Simulation summary

1. SiSeS (space group Ima2): r2SCAN+rVV10 and r2SCAN average ħω_LO 60 meV
2. Al₂CuAgSe₄ (space group I4̄2m): r2SCAN average ħω_LO 39 meV
3. Ca2MgBi2 (space group Cmc21): r2SCAN+rVV10 and r2SCAN average ħω_LO 20 meV
4. barium tellurite (space group P2₁/c): r2SCAN average ħω_LO 37 meV
5. HfPdSr₂O₆ (space group P2₁/c): r2SCAN average ħω_LO 63 meV
6. SnAg₂SrSe₂S₂ (space group C2): r2SCAN+rVV10 and r2SCAN average ħω_LO 19 meV
7. InSbSe₃ (space group Cmc2₁): r2SCAN+rVV10 and r2SCAN average ħω_LO 21 meV
8. SnSbO₄ (space group Cmmm): r2SCAN average ħω_LO 58 meV
9. TaBaAsO₆ (space group P312): r2SCAN average ħω_LO 56 meV
10. lithium trihydrogen selenite (space group Pc): r2SCAN average ħω_LO 69 meV
11. cuprous aluminum tetrabromide (space group P4̄2c): r2SCAN+rVV10 and r2SCAN average ħω_LO 24 meV
12. Hf₂Ba₃S₇ (space group I4/mmm): r2SCAN+rVV10 and r2SCAN average ħω_LO 34 meV